Computed values

r2SCAN+U predicts that NiTiTeO6 (space group P-31c, no. 163) has an E_f of -1.9 eV/atom.

r2SCAN+rVV10 gives Nb2WSe6 (niobium tungsten selenide) (space group C2/m, no. 12) an E_f of -0.8 eV/atom.

DFT (r2SCAN) gives Ca2Ag3Al2 intermetallic (space group C2/m, no. 12) a mean Bader effective charge QB of Ca of 1.37 e, a mean Bader effective charge QB of Ag of -1.15 e and a mean Bader effective charge QB of Al of 0.36 e.

r2SCAN+rVV10 predicts that Cs2BeP2Se6 (space group C2/c, no. 15) has a size of the Be NMR quadrupolar coupling CQ of 0.164 MHz, a highest zero-field quadrupole resonance frequency of the Be nuclei of 0.083 MHz, a principal EFG component Vzz at the P site of 1.33 ×10²¹ V/m² and an asymmetry parameter of the electric field gradient at P of 0.94.

DFT (r2SCAN) predicts that Pd8SnP2 (palladium tin phosphide) (space group C2/m, no. 12) has an elastic stiffness C11 of 244 GPa, an elastic stiffness C12 of 121 GPa, an elastic stiffness C13 of 135 GPa, an elastic stiffness C22 of 259 GPa, an elastic stiffness C23 of 139 GPa and an elastic stiffness C33 of 221 GPa.

DFT (r2SCAN) gives CaOs2O6 (calcium osmium oxide) (space group P-31m, no. 162) an electron effective mass of 3.70 mₑ.

r2SCAN+rVV10 gives C7H5ClN2O2 (space group P-1, no. 2) a principal EFG component Vzz at the Cl site of 37.7 ×10²¹ V/m², an asymmetry parameter of the electric field gradient at Cl of 0.11, a size of the Cl NMR quadrupolar coupling CQ of 74.4 MHz and a highest zero-field quadrupole resonance frequency of the Cl nuclei of 37.3 MHz.

r2SCAN+rVV10 shifted to the HSE06 gap gives C14H20N2O3S (space group P-1, no. 2) a refractive index n (λ → ∞) of 1.68, an electronic part of the relative permittivity (εel) of 2.83, an optical constant n at 589 nm of 1.71, a static electronic birefringence of 0.198, an optical birefringence at 589 nm of 0.229 and a Vd of 30.

DFT (r2SCAN) gives Th2CuC2 (thorium copper carbide) (space group I4/mmm, no. 139) an average interband contribution to Im(ε) in the 800–2500 nm range of 9.8.

DFT (r2SCAN) gives Ca3Nb4O12F2 (space group R-3m, no. 166) a shear modulus μ of 90.1 GPa, a Young's modulus E of 221 GPa, a Poisson ratio (ν) of 0.23, a crystal density of 4.23 g/cm3, a bulk modulus of elasticity of 135 GPa and an AU of 0.07.

r2SCAN+rVV10 predicts that C6H6N6O3 (space group P21/m, no. 11) has a calculated VBM–CBM gap of 2.4 eV.

DFT (r2SCAN) predicts that Y3Fe7Al2 intermetallic (space group R-3m, no. 166) has an Y 4d projected DOS at the Fermi level (states/eV per Y atom) of 0.37, a Fe 3d projected DOS at the Fermi level (states/eV per Fe atom) of 0.66 and an Al 3p projected DOS at the Fermi level (states/eV per Al atom) of 0.35.

DFT (r2SCAN) predicts that Sc6Ag5Al (space group Cmmm) has an E_f of -0.3 eV/atom.

DFT (r2SCAN) gives Ba3ZnGa3 (space group C2/m) a closest Zn–Ga contact distance of 2.56 angstrom, a smallest gallium–gallium separation d_min of 2.74 angstrom, a closest Ba–Zn contact distance of 3.41 angstrom and a closest Ba–Ga contact distance of 3.43 angstrom.

DFT (r2SCAN) predicts that BaCa2Pt9 intermetallic (space group R-3m, no. 166) has a L* value of 83, an a* coordinate in CIELAB color space of -2, a CIELAB b* (+ yellow, − blue) of 7 and a CIELAB chroma C* of 7.

r2SCAN+rVV10 predicts that Ba4SbP2 (space group I-42d, no. 122) has a (ρλ)_max (worst transport axis) of 49.8 ×10⁻¹⁶ Ω m² and a spin polarization of the current of -6 %.